crystal	case	functional	d(Mg–C) for the 4 closest C atoms [Å]	Mg–C bond-stretching force constant (4 nearest C neighbours) [eV/Å²]
3C-SiC	magnesium incorporated on the silicon sublattice, charge -2	r²SCAN	2.08	7.4